Calculated properties

Zn diffusion along the Σ3 (111)[1-10] symmetric tilt grain boundary in bcc Mo; RPBE (remark: the same calculation in r2SCAN missed its lab check); migration barrier of the pair of substitutional Zn and a vacancy on Mo sites (along [1-10]): 1.20 eV; migration barrier of the pair of substitutional Zn and a vacancy on Mo sites (along [11-2]): 1.20 eV; migration barrier of the Zn interstitial or interstitialcy (along [1-10]): 1.40 eV; migration barrier of the Zn interstitial or interstitialcy (along [11-2]): 1.40 eV